Calculated properties

Crystal	Space group	Method	ΔE(VB1–VB2) [eV]
ScCaF5	C2/c	DFT-r2SCAN	0.00
Au3CsTe2	P-3m1	r2SCAN+rVV10	0.00